An O atom (in a molecule with no bond to the surface; bonded to C) of intact adsorbed CF3COOH on CH3-terminated amorphous SiO2 (4.1 Si-CH3 nm⁻²) (areal coverage of 0.69 per square nanometer) was studied in PBEsol ΔSCF on r2SCAN+rVV10 geometries (remark: its lab check passed, but had no case like this; one small patch, and a learned potential made the glass), where its core-level O 1s binding energy (from the vacuum level of the adsorbate-free surface, calibrated to one measured line) equals 537.71 eV and its core-level O 1s binding-energy shift (relative to the substrate's own line) equals 0.40 eV.